Simulation summary

Compound & Case & Functional & Remark & ⁷¹Ga C_Q [MHz] \\
\hline
amorphous InGaZnO4 of low density (5.24 g/cm³) & Ga atom (bonded to 4 O at 1.82 to 1.86 Å), defect-free, quenched sample 2 & LAK on r2SCAN geometries & such values missed their lab check; a learned potential made the glass & 8.6 \\